DFT results

HSE gives Mn4RbO8 (P21/m, #11) a calculated least direct gap of 2.13 eV.
HSE gives ordered InSb0.5P0.5 (I-42d, #122) a calculated least direct gap of 0.76 eV.
When SnSe2 (CdI2 type, P-3m1) is measured, the smallest direct gap is 1.62 eV (single crystal, 300 K, forbidden direct transitions, optical absorption edge). r2SCAN+rVV10 gives SnSe2 (I-42d, #122) a calculated least direct gap of 1.49 eV.
HSE predicts that Cu2SiO3 (Cmc21, #36) has a calculated least direct gap of 3.06 eV, a density of 4.44 g/cm³ and an energy above competing phases of 121 meV/atom.
HSE gives AcAs (Fm-3m, #225) a calculated least direct gap of 0.70 eV.
HSE predicts that ordered W0.5Mo0.5Te2 (P-6m2, #187) has a calculated least direct gap of 1.27 eV.
HSE gives AuMg2LiAs2 (I-42d, #122) a calculated least direct gap of 0.77 eV, a density of 5.63 g/cm³ and an energy above competing phases of 59 meV/atom.
HSE gives TlSiSe3 (R-3) a calculated least direct gap of 1.02 eV.